Crystal	Space group	System	Functional	Remark	Result	measured
Sc2InN3	Immm, orthorhombic	(010) facet, film 9.1 angstroms in thickness	DFT (PBEsol)	-	IP 4.12 eV	-
rock-salt manganese monoxide	Fm-3m, cubic	(001) facet, film 13.3 angstroms in thickness	DFT (PBE)	not the ground state	calculated band gap 0.00 eV	bulk MnO (Fm-3m): band gap 3.6 eV (298 K)
CoNi2Sn2S2	C2/m, monoclinic	-	PET-OMat-S (machine-learned potential)	-	polycrystalline shear modulus in the Voigt-Reuss-Hill approximation 38.35 GPa; E_Hill 99.01 GPa; max. Γ phonon freq. (computed cell) 387.8 cm^-1; mixing energy relative to Ni3Sn2S2 and Co3Sn2S2 in the R-3m structure 16.43 meV per atom; ν (Hill average) 0.291; aggregate compressional wave velocity VP 4.328 km/s	-
AlBSbP	I212121, orthorhombic	-	HSE06 hybrid DFT	-	calculated band gap 0.85 eV	-
Ta (tantalum metal)	-	(001)-oriented film, thickness t ≈ 10 Å	DFT (PBE)	-	a 3.319 angstrom; average nearest-neighbor distance ⟨dNN⟩ 2.796 angstrom; thickness d from the bottommost to the topmost atom 7.932 angstrom	-
Th2SiGeO8	I-4m2, tetragonal	-	r²SCAN+D3(BJ)	-	average ε∞ 3.613; mean long-wavelength refractive index 1.901; optical anisotropy Δn (ne − no) 0.064	-
LiI	Fm-3m	(001) surface, 11.8 Å film	RPBE	-	IP 5.86 eV	LiI (Fm-3m): ionisation energy 7.3 eV (photoemission threshold)
In2GaSe2S	Cm	-	PBE+D3(BJ)	-	average layer spacing d_avg 8.168 angstrom	-